{"formula": "La2RuAg", "sg": "P2/m", "xc": "r2SCAN", "absorption of a small sphere in water (400 to 700 nm) [μm²/μm³]": 14, "absorption of a small sphere in water (700 to 1350 nm) [μm²/μm³]": 4.2}
{"formula": "Pd₂PtTe₆", "sg": "C2/m", "xc": "r²SCAN+rVV10", "absorption of a small sphere in water (400 to 700 nm) [μm²/μm³]": 17, "absorption of a small sphere in water (700 to 1350 nm) [μm²/μm³]": 5.0}
{"formula": "Pd₆Ag₅Zn", "sg": "Cmmm", "xc": "r2SCAN", "absorption of a small sphere in water (400 to 700 nm) [μm²/μm³]": 21, "absorption of a small sphere in water (700 to 1350 nm) [μm²/μm³]": 6.8}
{"formula": "Hf₂Pt₂Au", "sg": "P4/mbm", "xc": "r2SCAN", "absorption of a small sphere in water (400 to 700 nm) [μm²/μm³]": 17, "absorption of a small sphere in water (700 to 1350 nm) [μm²/μm³]": 6.3}
{"formula": "PtGaGe", "sg": "F-43m", "xc": "r2SCAN", "absorption of a small sphere in water (400 to 700 nm) [μm²/μm³]": 18, "absorption of a small sphere in water (700 to 1350 nm) [μm²/μm³]": 5.6}
{"formula": "Pd₃Ag₂Au₃", "sg": "Immm", "xc": "r2SCAN", "absorption of a small sphere in water (400 to 700 nm) [μm²/μm³]": 21, "absorption of a small sphere in water (700 to 1350 nm) [μm²/μm³]": 5.1}
{"formula": "Mg₆CuAg₅", "sg": "Cmmm", "xc": "r2SCAN", "absorption of a small sphere in water (400 to 700 nm) [μm²/μm³]": 11, "absorption of a small sphere in water (700 to 1350 nm) [μm²/μm³]": 3.0}
{"formula": "Zr₄Au₃In", "sg": "P4/mmm", "xc": "r2SCAN", "absorption of a small sphere in water (400 to 700 nm) [μm²/μm³]": 20, "absorption of a small sphere in water (700 to 1350 nm) [μm²/μm³]": 7.2}
{"formula": "Sc₂CuSi", "sg": "Amm2", "xc": "r2SCAN", "absorption of a small sphere in water (400 to 700 nm) [μm²/μm³]": 22, "absorption of a small sphere in water (700 to 1350 nm) [μm²/μm³]": 5.8}
{"formula": "Ti4InAlC2", "sg": "P-6m2", "xc": "r2SCAN", "absorption of a small sphere in water (400 to 700 nm) [μm²/μm³]": 13, "absorption of a small sphere in water (700 to 1350 nm) [μm²/μm³]": 5.7}
{"formula": "Ti8CN4", "sg": "P-4m2", "xc": "r2SCAN", "absorption of a small sphere in water (400 to 700 nm) [μm²/μm³]": 17, "absorption of a small sphere in water (700 to 1350 nm) [μm²/μm³]": 4.9}
{"formula": "Y2Rh5CuSi2", "sg": "P4/mbm", "xc": "r2SCAN", "absorption of a small sphere in water (400 to 700 nm) [μm²/μm³]": 17, "absorption of a small sphere in water (700 to 1350 nm) [μm²/μm³]": 4.2}
{"formula": "Sr₂Pt₂Ge", "sg": "C2/c", "xc": "r2SCAN", "absorption of a small sphere in water (400 to 700 nm) [μm²/μm³]": 20, "absorption of a small sphere in water (700 to 1350 nm) [μm²/μm³]": 4.8}
{"formula": "Sr2In7Ge", "sg": "P-4m2", "xc": "r2SCAN", "absorption of a small sphere in water (400 to 700 nm) [μm²/μm³]": 11, "absorption of a small sphere in water (700 to 1350 nm) [μm²/μm³]": 4.3}
{"formula": "Pt₅Cu₂Ge", "sg": "Pbam", "xc": "r2SCAN", "absorption of a small sphere in water (400 to 700 nm) [μm²/μm³]": 17, "absorption of a small sphere in water (700 to 1350 nm) [μm²/μm³]": 3.7}
{"formula": "Sr₃Al₂Si₃", "sg": "Cmcm", "xc": "r2SCAN", "absorption of a small sphere in water (400 to 700 nm) [μm²/μm³]": 14, "absorption of a small sphere in water (700 to 1350 nm) [μm²/μm³]": 8.9}
{"formula": "Ni₆Zn₅Ge", "sg": "Immm", "xc": "r2SCAN", "absorption of a small sphere in water (400 to 700 nm) [μm²/μm³]": 24, "absorption of a small sphere in water (700 to 1350 nm) [μm²/μm³]": 5.8}
{"formula": "ZrTi3C2Sb2", "sg": "P3m1", "xc": "r2SCAN", "absorption of a small sphere in water (400 to 700 nm) [μm²/μm³]": 16, "absorption of a small sphere in water (700 to 1350 nm) [μm²/μm³]": 5.5}
{"formula": "Sc₄Si₂N", "sg": "I4/mmm", "xc": "r2SCAN", "absorption of a small sphere in water (400 to 700 nm) [μm²/μm³]": 16, "absorption of a small sphere in water (700 to 1350 nm) [μm²/μm³]": 5.7}
{"formula": "Rh₃In", "sg": "I4/mmm", "xc": "r2SCAN", "absorption of a small sphere in water (400 to 700 nm) [μm²/μm³]": 10, "absorption of a small sphere in water (700 to 1350 nm) [μm²/μm³]": 2.7}
{"formula": "Pd₁₂SnBi₃", "sg": "P4/mmm", "xc": "r2SCAN", "absorption of a small sphere in water (400 to 700 nm) [μm²/μm³]": 13, "absorption of a small sphere in water (700 to 1350 nm) [μm²/μm³]": 3.4}
{"formula": "LaSi2", "sg": "P6/mmm", "xc": "r2SCAN", "absorption of a small sphere in water (400 to 700 nm) [μm²/μm³]": 20, "absorption of a small sphere in water (700 to 1350 nm) [μm²/μm³]": 4.3}
{"formula": "YPdCu₂Ga₄", "sg": "R-3m", "xc": "r2SCAN", "absorption of a small sphere in water (400 to 700 nm) [μm²/μm³]": 14, "absorption of a small sphere in water (700 to 1350 nm) [μm²/μm³]": 6.7}
{"formula": "SrCaPd2As2", "sg": "P-3m1", "xc": "r2SCAN", "absorption of a small sphere in water (400 to 700 nm) [μm²/μm³]": 26, "absorption of a small sphere in water (700 to 1350 nm) [μm²/μm³]": 8.2}